First-principles data

| Compound | Space group | Case | Theory | High-frequency dielectric constant used as input to AMSET |
|---|---|---|---|---|
| 2H-TaLiSe2 | P63/mmc | temperature: 300, bands: hse06, carriers: holes, doping: 19 | perturbation theory (r2SCAN) | 11.9 |
| HgSr2As2 | Cmc21 | - | perturbation theory (r2SCAN) | 10.9 |
| AuAsTe | C2/c | temperature: 600, bands: hse06, carriers: holes, doping: 19 | perturbation theory (r2SCAN) | 30.2 |
| ZnHgSeS | R3m | - | perturbation theory (r2SCAN) | 7.9 |
| Cd2NiO4 | C2/m | temperature: 600, bands: hse06, carriers: holes, doping: 19 | perturbation theory (r2SCAN+U) | 8.2 |
| CuGaSnTe4 | I-4 | temperature: 600, bands: hse06, carriers: electrons, doping: 19 | perturbation theory (r2SCAN) | 12.1 |
| Zn2GeAs2I2 | P-4m2 | temperature: 600, bands: hse06, carriers: electrons, doping: 19 | perturbation theory (r2SCAN) | 7.5 |
| AgSe | Pbca | temperature: 300, bands: hse06, carriers: holes, doping: 19 | perturbation theory (r2SCAN) | 10.0 |